DFT results

crystal  system  functional  remark  result
fault with a rigid-body translation of about [0.57 -0.57 0.57] originating from a 1/2[1 -1 1] antiphase domain boundary on (1 2 1) in CsCl-structure ScAl  -  PBEsol + Landauer transport  the same calculation in r2SCAN missed its lab check on pure metals' clean boundaries; it slid to another displacement vector as it relaxed  RA 3.85 fΩ m²; average electron reflection coefficient 59.4 %; areal Landauer conductance 0.1543 ×10¹⁵ S/m²
Σ3 (112)[1-10] symmetric tilt grain boundary in fluorite NiSi2  -  LAK + Landauer transport  the same calculation in r2SCAN missed its lab check on pure metals' clean boundaries  RA 2.19 fΩ m²; average electron reflection coefficient 54.0 %; areal Landauer conductance 0.2463 ×10¹⁵ S/m²
hcp Os (10-15)[1-210] symmetric tilt boundary  -  PBEsol+SOC + Landauer transport  the same calculation in r2SCAN missed its lab check  RA 0.965 fΩ m²; average electron reflection coefficient 57.9 %; areal Landauer conductance 0.5997 ×10¹⁵ S/m²
(323) twin boundary in θ-CuAl2  -  PBEsol + Landauer transport  the same calculation in r2SCAN missed its lab check on pure metals' clean boundaries; may include another fault beside the boundary  RA 1.08 fΩ m²; average electron reflection coefficient 52.0 %; areal Landauer conductance 0.4823 ×10¹⁵ S/m²
fcc Cu(111) / about 10 Å of melt-quenched Ta / fcc Cu(111) junction  mean of 3 small samples, listed from the bottom up, close-packed rows parallel, the two leads aligned  r2SCAN + Landauer transport  this method missed its lab check on sharp joins of pure metals; a learned potential made the glass; the film is partly ordered  RA 2.30 fΩ m²
Ru/a-Ti2ON/Ru junction with an approximately 10 Å film of melt-quenched Ti2ON between hcp Ru(0001) slabs  lowest-energy of 3 small samples, layers listed bottom to top, close-packed rows parallel  r2SCAN + Landauer transport  this method missed its lab check on sharp joins of pure metals; a learned potential made the glass; the film is partly ordered  RA 6.24 fΩ m²; average electron reflection coefficient 91.3 %; areal Landauer conductance 0.1465 ×10¹⁵ S/m²
Σ31 (7-32)[11-2] symmetric tilt grain boundary in fcc Ir  -  LAK + Landauer transport  the same calculation in r2SCAN missed its lab check  RA 0.525 fΩ m²; average electron reflection coefficient 51.2 %; areal Landauer conductance 0.9755 ×10¹⁵ S/m²
the C54 TiSi2(001) / C11b WSi2(110) junction  listed from the bottom up, strained by up to 2.7%, close-packed rows parallel, with a the shortest axis and c the longest  LAK + Landauer transport  the same calculation in r2SCAN missed its lab check on sharp joins of pure metals; an idealized interface; sensitive to the cell, as the crystal has few channels  RA 9.00 fΩ m²; average reflection probability for electrons incident from the lower TiSi2 87.0 %; mean R for electrons entering the interface from the upper WSi2 43.5 %; areal Landauer conductance 0.07250 ×10¹⁵ S/m²
the Sc-rich antiphase boundary on (1 0 0) with displacement vector 1/2[1 -1 0] in L12 Al3Sc  -  r2SCAN + Landauer transport  this method missed its lab check on pure metals' clean boundaries  RA 2.62 fΩ m²; average electron reflection coefficient 60.3 %; areal Landauer conductance 0.2304 ×10¹⁵ S/m²
asymmetric 48.2° grain boundary (5 -7 1)/(-1 -1 1) (Σ15) in CsCl-type NiAl  -  PBEsol + Landauer transport  the same calculation in r2SCAN missed its lab check on pure metals' clean boundaries; may not be converged  RA 0.812 fΩ m²; ⟨R⟩ for electrons impinging from the (5 -7 1) grain 44.9 %; ⟨R⟩ for electrons impinging from the (-1 -1 1) grain 47.5 %; areal Landauer conductance 0.5693 ×10¹⁵ S/m²
Cu/S/Cu sandwich with fcc (111) leads and an S coverage of 12 atoms/nm²  from bottom to top, no twist between close-packed directions, aligned leads  r2SCAN + Landauer transport  this method missed its lab check on sharp joins of pure metals; an idealized interface  RA 4.55 fΩ m²; average electron reflection coefficient 83.6 %; areal Landauer conductance 0.1835 ×10¹⁵ S/m²
(21-32) twin boundary in hexagonal close-packed rhenium  -  PBEsol+SOC + Landauer transport  the same calculation in r2SCAN missed its lab check  RA 1.44 fΩ m²; average electron reflection coefficient 58.1 %; areal Landauer conductance 0.4039 ×10¹⁵ S/m²
the bcc Mo(110) / 7.1 B atoms per nm² / bcc Mo(110) junction  listed from the bottom up, close-packed rows parallel  LAK + Landauer transport  the same calculation in r2SCAN missed its lab check on sharp joins of pure metals; an idealized interface  RA 0.380 fΩ m²; average electron reflection coefficient 29.8 %; areal Landauer conductance 0.7838 ×10¹⁵ S/m²
the rock-salt ZrN(001) / bcc Mo(110) junction  listed from the bottom up, matched at 4:6 surface cells, strained by up to 1.5%, each crystal's close-packed rows turned from the last one's by 11°  PBEsol + Landauer transport  the same calculation in r2SCAN missed its lab check on sharp joins of pure metals; an idealized interface  RA 1.71 fΩ m²; average reflection probability for electrons incident from the lower ZrN 63.5 %; average reflection probability R for electrons incident from the upper Mo side 68.2 %; areal Landauer conductance 0.3846 ×10¹⁵ S/m²
C54 TiSi2(001) / 4 atomic planes of bcc Ta(110) / bcc Mo(110) junction  lowest layer first, 2D unit cells matched 6:15:16, largest strain 4%, 1° then 0° between close-packed rows of neighboring crystals, shortest axis a, longest axis c  r2SCAN + Landauer transport  this method missed its lab check on sharp joins of pure metals; an idealized interface  RA 2.73 fΩ m²; average reflection probability for electrons incident from the lower TiSi2 54.4 %; average reflection probability R for electrons incident from the upper Mo side 78.5 %; areal Landauer conductance 0.2435 ×10¹⁵ S/m²
layer of oxygen (28.2 atoms/nm²) sandwiched between two (110) surfaces of C11b-type MoSi2  stack given from the bottom upwards, close-packed rows aligned  PBEsol + Landauer transport  the same calculation in r2SCAN missed its lab check on sharp joins of pure metals; an idealized interface; sensitive to the cell, as the crystal has few channels; tunneling, so only an order of magnitude; a lower structure may exist  RA 6320 fΩ m²; average electron reflection coefficient 99.9 %; areal Landauer conductance 0.0001581 ×10¹⁵ S/m²
fcc Cu(111) / 3 atomic planes of Ta-terminated rock-salt TaN(111) / hcp Ru(0001) junction  bottom/middle/top, surface cell ratio 13:9:12, ε_max = 1.4%, in-plane rotation of close-packed rows between adjacent crystals 14° (lower interface), 30° (upper interface)  r2SCAN + Landauer transport  this method missed its lab check on sharp joins of pure metals; an idealized interface  RA 1.21 fΩ m²; average reflection probability R for electrons incident from the lower Cu side 53.8 %; average reflection probability R for electrons incident from the upper Ru side 70.3 %; areal Landauer conductance 0.5134 ×10¹⁵ S/m²
C54 TiSi2(001) / 4 atomic planes of bcc Ta(110) / C54 TiSi2(001) junction  lowest layer first, 2D unit cells matched 4:10:4, largest strain 1.2%, 4° then 4° between close-packed rows of neighboring crystals, shortest axis a, longest axis c  r2SCAN + Landauer transport  this method missed its lab check on sharp joins of pure metals; an idealized interface  RA 2.82 fΩ m²; average electron reflection coefficient 60.2 %; areal Landauer conductance 0.2136 ×10¹⁵ S/m²
Σ3 (111)[1-10] symmetric tilt grain boundary in bcc Ta  -  PBEsol + Landauer transport  the same calculation in r2SCAN missed its lab check; a lower structure may exist; may depend on the cell's size  RA 0.929 fΩ m²; average electron reflection coefficient 62.1 %; areal Landauer conductance 0.6682 ×10¹⁵ S/m²
bcc Mo(110) / C11b MoSi2(110) junction  stacking from bottom to top, 10:4 coincidence cell, strain ≤ 0.7%, close-packed rows rotated by 4° from one crystal to the next  LAK + Landauer transport  the same calculation in r2SCAN missed its lab check on sharp joins of pure metals; an idealized interface; sensitive to the cell, as the crystal has few channels  RA 10.3 fΩ m²; average reflection probability R for electrons incident from the lower Mo side 94.2 %; mean R for electrons entering the interface from the upper MoSi2 38.1 %; areal Landauer conductance 0.06444 ×10¹⁵ S/m²
(102) twinning boundary in the MnP-type phase of NiSi  -  r2SCAN + Landauer transport  this method missed its lab check on pure metals' clean boundaries  RA 1.12 fΩ m²; average electron reflection coefficient 39.5 %; areal Landauer conductance 0.3533 ×10¹⁵ S/m²
slab of N-terminated rocksalt TiN(111) (7 atomic layers) sandwiched between two C11b WSi2(110) electrodes  bottom/middle/top, surface cell ratio 3:7:3, ε_max = 1%, in-plane rotation of close-packed rows between adjacent crystals 19° (lower interface), 19° (upper interface)  PBEsol+SOC + Landauer transport  the same calculation in r2SCAN missed its lab check on sharp joins of pure metals; an idealized interface; sensitive to the cell, as the crystal has few channels  RA 11.8 fΩ m²; average electron reflection coefficient 61.2 %; areal Landauer conductance 0.05171 ×10¹⁵ S/m²
(5 -7 2 11)/(5 -3 -2 -1) asymmetric grain boundary (58°) in hcp Ru  -  PBEsol + Landauer transport  the same calculation in r2SCAN missed its lab check  RA 0.829 fΩ m²; ⟨R⟩ for electrons impinging from the (5 -7 2 11) grain 59.8 %; ⟨R⟩ for electrons impinging from the (5 -3 -2 -1) grain 54.1 %; areal Landauer conductance 0.6871 ×10¹⁵ S/m²
hcp Ru(0001) / Sc-terminated CrB-type ScSi(010) junction  bottom layer first, 9 lower to 4 upper surface cells, strain at most 2.1%, close-packed rows parallel  LAK + Landauer transport  the same calculation in r2SCAN missed its lab check on sharp joins of pure metals; an idealized interface; a lower structure may exist  RA 3.82 fΩ m²; average reflection probability R for electrons incident from the lower Ru side 89.7 %; mean R for electrons entering the interface from the upper ScSi 44.8 %; areal Landauer conductance 0.1761 ×10¹⁵ S/m²
fcc Rh(111) / one sheet of h-BN / fcc Rh(111) junction  listed from the bottom up, matched at 13:16:13 surface cells, strained by up to 1.8%, each crystal's close-packed rows turned from the last one's by 14° then 14°, the two leads aligned, taking the sheet's zigzag rows  PBEsol + Landauer transport  the same calculation in r2SCAN missed its lab check on sharp joins of pure metals; an idealized interface; a layer is distorted or partly rebuilt  RA 1.74 fΩ m²; average electron reflection coefficient 79.0 %; areal Landauer conductance 0.4532 ×10¹⁵ S/m²
Σ43 (335)[1-10] symmetric tilt grain boundary in rock-salt ZrN  -  PBEsol + Landauer transport  the same calculation in r2SCAN missed its lab check on pure metals' clean boundaries  RA 1.30 fΩ m²; average electron reflection coefficient 60.0 %; areal Landauer conductance 0.4616 ×10¹⁵ S/m²
fcc Ir(111) / D022 Al3Nb(112) junction  stacking from bottom to top, 13:3 coincidence cell, strain ≤ 2.2%, close-packed rows rotated by 21° from one crystal to the next  r2SCAN + Landauer transport  this method missed its lab check on sharp joins of pure metals; an idealized interface; sensitive to the cell, as the crystal has few channels  RA 8.60 fΩ m²; average reflection probability R for electrons incident from the lower Ir side 96.3 %; mean R for electrons entering the interface from the upper Al3Nb 24.8 %; areal Landauer conductance 0.07039 ×10¹⁵ S/m²
the Σ11 (113)[1-10] symmetric tilt grain boundary in rock-salt TiC  -  LAK + Landauer transport  the same calculation in r2SCAN missed its lab check on pure metals' clean boundaries  RA 19.0 fΩ m²; average electron reflection coefficient 86.1 %; areal Landauer conductance 0.04536 ×10¹⁵ S/m²
the bcc Mo(110) / C40 NbSi2(0001) junction  listed from the bottom up, matched at 11:4 surface cells, strained by up to 2.4%, each crystal's close-packed rows turned from the last one's by 11°  r2SCAN + Landauer transport  this method missed its lab check on sharp joins of pure metals; an idealized interface  RA 2.23 fΩ m²; average reflection probability R for electrons incident from the lower Mo side 78.7 %; mean R for electrons entering the interface from the upper NbSi2 30.5 %; areal Landauer conductance 0.2444 ×10¹⁵ S/m²
Σ31 (7-32)[11-2] symmetric tilt grain boundary in CsCl-type RhAl  -  LAK + Landauer transport  the same calculation in r2SCAN missed its lab check on pure metals' clean boundaries  RA 3.97 fΩ m²; average electron reflection coefficient 62.6 %; areal Landauer conductance 0.1578 ×10¹⁵ S/m²
the (21-33) twin boundary in hcp Ti  -  LDA + Landauer transport  the same calculation in r2SCAN missed its lab check; a lower structure may exist; may depend on the cell's size; its magnetic state is unsure  RA 2.21 fΩ m²; average electron reflection coefficient 59.0 %; areal Landauer conductance 0.2669 ×10¹⁵ S/m²
the D022 Al3Ti(112) / 7.3 O atoms per nm² / D022 Al3Ti(112) junction  listed from the bottom up, close-packed rows parallel, the two leads aligned  r2SCAN + Landauer transport  this method missed its lab check on sharp joins of pure metals; an idealized interface; it has moments that may be an artifact; a lower structure may exist  RA 1.80 fΩ m²; average electron reflection coefficient 48.2 %; areal Landauer conductance 0.2673 ×10¹⁵ S/m²